Simulation summary

According to B3LYP-D4/C-PCM, the first transition state in the aqueous cleavage of the Sn-O bond of Sn(OH)3-OIn(OH)2(H2O) (a cluster model of an oxide of In, Ga, Zn or Sn, such as IGZO or ITO) by F⁻ (3 further explicit waters, etchant at 1 mol/L, a path on which the metal first binds the new group; at this point: Sn-F forms) has a Sn–O(leaving group) distance of 2.146 angstrom, an imaginary-mode frequency νi (magnitude) of 112 cm-1, a length of the partially formed Sn-F bond of 2.822 angstrom and a ∠(incoming group···central atom–leaving group) of 62 °.